Simulation summary

r²SCAN gives Mg4HfSiO8 (C2/m, no. 12) an electron effective mass m* of 0.44 m_0.